Simulation summary

## BaThFe6Ir2Sb24 (R-3)
r²SCAN results
bulk modulus B_0: 98 GPa

## Ta3Mo3N4 (Cm)
r²SCAN results
bulk modulus B_0: 331 GPa

## Ir2Te3 (Pbcn)
r²SCAN results
bulk modulus B_0: 132 GPa

## LiRu7Rh4 (P3m1)
GGA-PBEsol results
bulk modulus B_0: 245 GPa

## Cd6InSb4I3 (R3)
r²SCAN results
bulk modulus B_0: 29 GPa

## half-Heusler MgPtSn
r²SCAN results
bulk modulus B_0: 103 GPa

## FeGa2Al (P42/mnm)
r²SCAN results
bulk modulus B_0: 104 GPa

## AlVO4 (aluminium vanadate) (P-1)
r²SCAN results
bulk modulus B_0: 172 GPa

## chalcopyrite In0.5Ga0.5P (I-42d)
r²SCAN results
bulk modulus B_0: 77 GPa

## Na3WSb3Te2O18 (P3)
r²SCAN+rVV10 results
bulk modulus B_0: 120 GPa

## RhIrSe3 (R3c)
r²SCAN+rVV10 results
bulk modulus B_0: 144 GPa

## Dy6ReO12 (P21/c)
r²SCAN results
bulk modulus B_0: 151 GPa